Simulation summary

| crystal | system | functional | remark | electronic energy of reaction [eV] | Gibbs reaction energy at 200 °C, all gases at 1 bar each [eV] | Gibbs reaction energy at 300 °C, all gases at 1 bar each [eV] | Gibbs reaction energy at 400 °C, all gases at 1 bar each [eV] |
|---|---|---|---|---|---|---|---|
| deposition of solid Mo from gaseous MoI4 and SiH(CH3)3 by MoI4 + 4 SiH(CH3)3 → Mo + 4 SiI(CH3)3 + 2 H2, with all other species gaseous | - | rev-vdW-DF2 | this method missed its lab check, putting depositions too far uphill | -2.63 | -2.97 | -3.03 | -3.10 |
| the reaction Ru(CH2CHCHCH2)(PhEt)(g) + 4 CH3OH(g) → Ru(s) + 3 CH3CH2CHCH2(g) + 4 HCHO(g) | PhEt: ethylbenzene | RPBE//rev-vdW-DF2 | this method missed its lab check, putting depositions too far uphill | 1.19 | -1.01 | -1.38 | -1.76 |